BaGeAs2O8 [C2/m], +1.6% biaxial strain in the (001) plane / LAK / median of the optical transition energies 10.75 eV / E_strain 3.821 meV atom⁻¹ / average in-plane stress (σxx + σyy)/2 (tensile > 0) 2.922 GPa
ordered Ta₀.₅Nb₀.₅W₀.₅Mo₀.₅ [F4̄3m, cubic], under uniaxial strain of +2.25% in the [001] direction / r²SCAN / DOS within ~0.2 eV of EF 0.642 states/eV per atom / average vF 7.391 10⁵ m/s / E_strain 6.277 meV atom⁻¹ / σ (uniaxial, tension positive) 5.601 GPa
C₁₀H₁₀Cl₄N₂Pt [C2/m, monoclinic] / HISS / theoretical energy band gap 2.57 eV
BaSrGeS₄ [P2₁/m, monoclinic], under uniaxial strain of -2.4% in the [100] direction / LAK / theoretical energy band gap 3.32 eV